Compound & Symmetry & System & Theory & Remark & Result & observed \\
\hline
15R-SiC & R3m & +1.6% uniaxial strain along [1-100], other dimensions held & mBJ & - & theoretical band gap 2.82 eV & unstrained SiC (15R, R3m): band gap 3.0 eV (indirect) \\
Al4 Ga4 Se7 Te1 & P3m1, no. 156 & -0.75% biaxial strain in the (0001) plane & rev-vdW-DF2 & - & theoretical band gap 0.59 eV & - \\
Hg2 O1 Se1 Tl4 & P2/m, no. 10 & - & DFT-PBEsol & - & Voigt–Reuss–Hill shear modulus 6.63 GPa; E$_{Hill}$ 18.00 GPa; Poisson's ratio ν$_{H}$ in the Hill approximation 0.357; longitudinal wave velocity of the polycrystalline aggregate 1.723 km s⁻¹; transverse acoustic velocity v$_{T}$ in polycrystalline form 0.813 km s⁻¹; elastic-constant Debye temperature T$_{D}$ 90.61 K & - \\
Co4 Nb8 Sb3 Sn1 & Cm, no. 8 & -1.2% biaxial strain in the (100) plane & hybrid DFT (HSE06) & - & V/N 17.0 Å3/atom & - \\
K2I3Br & C2/m & - & TASK & doubtful & electron band mass 1.47 m0 & - \\
2H delafossite silver aluminate & - & +4.5% shear strain between [0001] and [11-20] & SOGGA11 & doubtful & hole effective mass m$_{h}$* harmonically averaged over directions 7.170 m0 & - \\
Hg2 Mg1 Te5 Zn2 & R3m, no. 160 & - & hybrid DFT (HSE06) & - & theoretical minimum vertical band gap 1.029 eV & - \\
Cs1 Gd4 Rb3 S8 & R-3m, no. 166 & - & hybrid DFT (HSE06) & - & formation energy -2.01 eV per atom & - \\
Cu1 La3 & Imm2, no. 44 & - & PET-OMat-S (machine-learned potential) & - & lowest zone-center optical phonon frequency (negative if imaginary) 32.38 1/cm & - \\
Hg5 Se5 Te1 Zn1 & P3, no. 143 & +1% biaxial strain in the (0001) plane & DFT (r2SCAN) & - & a 7.614 angstrom; cell length c 7.091 angstrom; calculated density 7.420 g/cm^3; avg. NN distance r$_{NN}$ 2.618 angstrom; minimum distance from Zn to its nearest neighbors 2.489 angstrom; longest Zn bond length in the first coordination shell 2.495 angstrom & - \\
Ge4 Pd1 Sc5 & P4/mmm, no. 123 & - & DFT-PBEsol & - & V/N 18.0 Å3/atom & - \\
Ag3 Au3 Cu1 In5 & P3m1, no. 156 & - & hybrid DFT (HSE06) & - & theoretical band gap 0.00 eV & - \\
ordered HgSi$_{0.25}$Ge$_{0.75}$ & R3m, no. 160 & - & hybrid DFT (HSE06) & - & electronic density of states near the Fermi level (within about 0.2 eV) 0.348 states/eV per atom & - \\
Co1 Cu5 Ru2 & P3m1, no. 156 & - & PBEsol+SOC & - & magnetization M 0.17 μB per atom & - \\
Cd1 Cu2 Pb1 Te4 & I-42m, no. 121 & - & PET-OMat-S (machine-learned potential) & - & bulk modulus K 42 GPa & - \\
Ir1 Mg1 Sn2 & Cmcm, no. 63 & +1.5% uniaxial strain along [001] & DFT (r2SCAN) & - & V/N 20.5 Å3/atom & - \\